1. ZrW$_{2}$SeS$_{5}$ (space group Cm), in the unit cell of ZrHf$_{2}$SeS$_{5}$: rev-vdW-DF2 electronic density of states near the Fermi level (within about 0.2 eV) 0.749 states/eV per atom
2. Ta$_{2}$Co (space group I4/mcm), -2% biaxial strain parallel to (110): r²SCAN (remark: doubtful: the average over energy may be far from the value at the Fermi level itself, and can even change the other way) electronic density of states near the Fermi level (within about 0.2 eV) 0.799 states/eV per atom
3. Zr$_{2}$Nb$_{4}$FeAs$_{2}$ (space group Amm2): MS0 electronic density of states near the Fermi level (within about 0.2 eV) 0.471 states/eV per atom
4. CrMg$_{3}$ (space group I4/mmm): r2SCAN+rVV10 electronic density of states near the Fermi level (within about 0.2 eV) 0.438 states/eV per atom, DOS spin polarization near E$_{F}$ -7.49 %, maximum atom-resolved spin moment 4.221 μB
5. scandium phosphide (space group P$\bar{6}$m2), -1.5% uniaxial strain parallel to [11$\bar{2}$0]: r²SCAN electronic density of states near the Fermi level (within about 0.2 eV) 0.094 states/eV per atom, strain energy 2.073 meV/atom, applied uniaxial stress (σ > 0 for tension) -2.174 GPa
6. CsCl-type rhodium aluminide, +1% biaxial strain parallel to (110): TASK electronic density of states near the Fermi level (within about 0.2 eV) 0.271 states/eV per atom, average v$_{F}$ 6.026 10⁵ m/s
7. Mo$_{5}$Cu (space group C2/m): HSE electronic density of states near the Fermi level (within about 0.2 eV) 0.551 states/eV per atom
8. ordered CuS$_{0.5}$Te$_{0.5}$ (space group I$\bar{4}$2d): r²SCAN electronic density of states near the Fermi level (within about 0.2 eV) 0.678 states/eV per atom, Voigt–Reuss–Hill shear modulus 11.34 GPa, VRH Young's modulus 32.40 GPa, C11 82.19 GPa, C12 72.13 GPa, C13 72.13 GPa
9. palladium(II) selenide (space group P6$_{3}$/mmc): rVV10 electronic density of states near the Fermi level (within about 0.2 eV) 0.523 states/eV per atom, average v$_{F}$ 4.348 10⁵ m/s
10. CaLaGa$_{4}$ (space group F$\bar{4}$3m): HSE electronic density of states near the Fermi level (within about 0.2 eV) 0.481 states/eV per atom
11. GeSiC$_{3}$ (space group Imm2), external pressure of 5 GPa: r²SCAN electronic density of states near the Fermi level (within about 0.2 eV) 0.065 states/eV per atom
12. In$_{4}$SbSe$_{3}$ (space group I4/mmm), +1% (001) biaxial strain, out-of-plane dimension fixed: r²SCAN electronic density of states near the Fermi level (within about 0.2 eV) 0.362 states/eV per atom, strain energy 1.949 meV/atom, average in-plane normal stress (+ tensile, − compressive) 1.236 GPa